Calculations on the second transition state in the aqueous cleavage of the Si-Sb bond of SiH2(OH)-SbH2 (a cluster model of antimony-doped silicon) by F⁻ with NH4⁺ (3 further explicit waters, etchant at 1 mol/L, its parts already together, associative path; at this point: Si-Sb breaks) with B3LYP-D4/C-PCM yield a length of the Si–Sb bond to the leaving group of 3.611 Å and a magnitude of the imaginary wavenumber of 38 1/cm.
With PBE0-D3(BJ)//ωB97X-D3(BJ), we obtain for the gas-phase dissociative ionization e⁻ + CrO2(OiPr)2 → CrO2(OiPr)⁺ (rearranged) + OiPr + 2 e⁻ (remark: not checked against measurements) a thermochemical threshold at 0 K of 11.27 eV.
Calculations on an O atom (bonded to 1 In, 1 Ga and 1 Zn; 2.71 Å from the defect) at an O vacancy (charge 0; the missing O was bonded to 1 In, 2 Ga and 1 Zn; nearest metals In at 1.6 Å, Ga at 1.6 Å, Ga at 2.7 Å, Zn at 3.1 Å and Ga at 3.2 Å) in amorphous In-Ga-Zn oxide (In:Ga:Zn = 3:2:1) with LAK on r²SCAN geometries (remark: such values missed their lab check; a learned potential made the glass; the structure isn't a minimum in HSE06) yield a NQCC C_Q for ¹⁷O of 5.39 MHz.
Calculations on an O atom (bonded to 4 In; 2.47 Å from the defect) at interstitial H (charge -1; as a hydroxyl; nearest metals Zn at 2.4 Å, In at 2.5 Å, Zn at 2.8 Å, Zn at 2.8 Å and Zn at 2.9 Å) in amorphous In-Zn oxide (In:Zn = 2:1) with LAK on r²SCAN geometries (remark: such values missed their lab check; a learned potential made the glass; it may ionize in a larger cell; metals trap two of the electrons, and in HSE06 such forms are almost never as stable as charge +1; includes a lasting rearrangement of the glass) yield a NQCC C_Q for ¹⁷O of 2.94 MHz.